DFT results

[HSE06+D3] MoF4 (space group P63/m): HSE06 bulk modulus = 24 GPa, modulus of rigidity from HSE06 = 17 GPa, Young's modulus E from the HSE06 hybrid functional = 41 GPa
[r2SCAN+rVV10] Ti2Ni3Bi3 (space group Fdd2): average volume per atom = 19.9 Å³/atom
[r2SCAN+U] CuMgFeO3 (space group Cm): density = 4.92 g/cm3, energy above the convex hull of competing phases = 31 meV per atom
[r2SCAN+rVV10] Cr2Ga (space group P-3m1): formation energy from the elements = -0.05 eV/atom
[r2SCAN meta-GGA] Li3ScNi2 (space group P3): calculated energy gap = 0.00 eV
[r2SCAN meta-GGA] YRhZnSi (space group Cmcm): average volume per atom = 17.8 Å³/atom
[r2SCAN meta-GGA] ZrRu2O6 (space group P63/mcm): formation energy from the elements = -1.88 eV/atom
[r2SCAN meta-GGA] Sr2CuFeN2 (space group P42/mnm): maximum on-site magnetic moment = 2.40 μB, magnetisation μ_0M = 0.00 T, ferromagnetic stabilization energy relative to the lowest competing magnetic order = -20.1 meV per magnetic atom